DFT results

We ran DFT (r2SCAN) on ScU4N5 (space group I4/mmm) and found that its bulk modulus B is 195 GPa.
We ran DFT (r2SCAN) on Ni$_{12}$K$_{2}$As$_{7}$ (space group P-6) and found that its ρ$_{calc}$ is 7.35 g cm⁻³, its E$_{compound}$ − E$_{competing}$ phases is 94 meV per atom, its crystal binding energy relative to isolated atoms is 3.96 eV atom⁻¹ and its DOS at E$_{F}$ is 0.61 per eV per atom.